Simulation summary

Formula & Symmetry & System & Theory & Remark & Defect formation energy [eV] \\
\hline
monoclinic In$_{2}$AlAsSb$_{2}$ & No. 6 & neutral In-on-Al antisite defect (next to 2 As and 2 Sb), 24-atom host supercell, chemical potentials taken from the elemental phases & PET-MAD-S 1.6 (machine-learned potential) & - & 0.1 \\
SrCaPI & R3m & neutral P vacancy, 28-atom cell, from the pure elements & MS1 & doubtful: it includes the strain energy of another functional's geometry & 4.2 \\
triclinic InGa$_{5}$P$_{3}$Sb$_{3}$ & No. 1 & neutral In-on-Sb antisite defect (site 3 of 3), 24-atom host supercell, chemical potentials taken from the elemental phases & DFT-r2SCAN & doubtful & 1.0 \\
trigonal titanium(III) sulfide & No. 163 & neutral S self-interstitial, 40-atom cell, Ti-rich growth conditions & BEEF-vdW & doubtful: it includes the strain energy of another functional's geometry & 5.2 \\
cubic Cr$_{4}$GeSe$_{8}$ & No. 216 & neutral Cr vacancy defect, 26-atom host supercell, chemical potentials taken from the elemental phases & DFT (LDA) & doubtful: it includes the strain energy of another functional's geometry & 1.9 \\
hexagonal WRh$_{5}$ & No. 189 & neutral Rh-on-W antisite defect, 36-atom cell, Rh-rich growth conditions & DFT-HSE06 & doubtful: it includes the strain energy of another functional's geometry & 0.2 \\
Hf$_{3}$C$_{2}$Sn MAX phase & - & neutral Sn vacancy defect, 36-atom host supercell, chemical potentials taken from the elemental phases & DFT-r2SCAN & - & 2.6 \\
rhombohedral Pb$_{3}$SnS$_{3}$Se & No. 160 & neutral S-on-Se antisite defect, 32-atom host supercell, chemical potentials taken from the elemental phases & DFT-r2SCAN & doubtful: the cells may differ in a second way, such as a distortion that only some of them made, so their differences needn't come from the stated change & -0.1 \\
NbMoSn2S8 & Pmm2 & neutral Mo-on-Sn antisite (site 1 of 2), 24-atom cell, from the pure elements & LAK & doubtful: it includes the strain energy of another functional's geometry & -2.1 \\
monoclinic In$_{8}$PAs$_{3}$Sb$_{4}$ & No. 6 & neutral As-on-Sb antisite defect (site 4 of 4), 32-atom host supercell, chemical potentials taken from the elemental phases & rMS-RPBEl & doubtful: it includes the strain energy of another functional's geometry & -0.3 \\
trigonal HgZn$_{2}$SSe$_{2}$ & No. 156 & neutral S-on-Se antisite defect (next to 3 Hg and 1 Zn), 24-atom host supercell, chemical potentials taken from the elemental phases & DFT (LDA) & - & -0.4 \\
Hf4Ti2CN5 & P3m1 & neutral N vacancy (site 1 of 5), 48-atom cell, from the pure elements & DFT-r2SCAN & - & 3.2 \\
orthorhombic Al$_{5}$Ge & No. 65 & neutral Ge-on-Al antisite defect (site 3 of 3), 36-atom cell, Al-rich growth conditions & DFT-HSE06 & doubtful: it includes the strain energy of another functional's geometry & -0.1 \\
cubic AuCuSi & No. 216 & neutral Au vacancy defect, 24-atom host supercell, chemical potentials taken from the elemental phases & DFT-r2SCAN & doubtful: the cell's symmetry or starting geometry may have kept it from a lower structure & 1.6 \\
trigonal Ca$_{3}$CuIn$_{3}$Si$_{2}$ & No. 157 & neutral Si-on-In antisite defect, 27-atom host supercell, chemical potentials taken from the elemental phases & DFT (LDA) & doubtful: it includes the strain energy of another functional's geometry & 0.6 \\
monoclinic MgCd$_{4}$HgTe$_{6}$ & No. 8 & neutral Mg self-interstitial, 36-atom host supercell, chemical potentials taken from the elemental phases & r2SCAN+D3(BJ)-ATM & doubtful: it includes the strain energy of another functional's geometry & -0.4 \\
tetragonal Mn$_{2}$RuZnN & No. 123 & neutral N vacancy defect, 40-atom host supercell, chemical potentials taken from the elemental phases & DFT-PBEsol & - & 1.3 \\
Zn6S5Se & C222 & neutral O interstitial, 24-atom cell, from the pure elements & DFT-r2SCAN & - & 0.3 \\
Y3TaPt12 & P4/mmm & neutral Y vacancy (site 1 of 2), 32-atom cell, from the pure elements & DFT-r2SCAN & - & 5.9 \\
monoclinic potassium tetrabromozincate & No. 11 & neutral Zn vacancy defect, 28-atom host supercell, chemical potentials taken from the elemental phases & TM & doubtful: it includes the strain energy of another functional's geometry & 4.2 \\
trigonal RuNiCu & No. 156 & neutral Ni vacancy defect, 27-atom host supercell, chemical potentials taken from the elemental phases & DFT-r2SCAN & - & 1.7 \\
tetragonal Sr$_{2}$Zn$_{3}$InAl$_{4}$ & No. 115 & neutral Al vacancy defect (site 3 of 3), 30-atom host supercell, chemical potentials taken from the elemental phases & r2SCAN+D3(BJ) & - & 0.8 \\
FePd2Ni & P2/m & neutral Ni-on-Pd antisite (next to 2 Fe, 4 Ni and 6 Pd), 32-atom cell, from the pure elements & SevenNet-l3i5 (machine-learned potential) & - & 0.0 \\
trigonal SrPtWO$_{6}$ & No. 149 & neutral F at an interstitial site, 27-atom host supercell, chemical potentials taken from the elemental phases & optB86b-vdW & doubtful: it includes the strain energy of another functional's geometry & -1.0 \\